α-cristobalite SiO2 cut along the (101) plane and hydroxylated to 4.9 Q³ Si–OH groups per nm², etch step (*O)3SiF + HF(g) + H2O(g) → (*O)2SiF2 + *OH + H2O(g) (HF breaking the Si-O back bond, with H2O as the proton's relay; biaxially strained by -4%), 1.50 nm² slab model by HSE06-D3(BJ)//r²SCAN+rVV10 with a CCSD(T) cluster correction (remark: not checked against measurements) => co-adsorption energy of both molecules before reaction (negative if bound) -1.10 eV, reaction energy (from the separated reactants to the separated products) 0.31 eV, reaction energy (from the separated reactants to the adsorbed products, before desorption) -0.01 eV
NH2/NH-terminated β-Si3N4(0001) (6.0 and 6.0 nm⁻², respectively), etch step (*N)2SiF2 + HF(g) + HF(g) → (*N)SiF3 + *NH + HF(g) (HF breaking the Si-N back bond, with a second HF as the proton's relay; once the site has reacted with 1 HF; the site also has a dative bond to *NH2), A = 1.50 nm² per surface cell by rev-vdW-DF2//r²SCAN+rVV10 (remark: not checked against measurements; a proton is already shared or passed in the adsorbed state) => co-adsorption energy of both molecules before reaction (negative if bound) -1.62 eV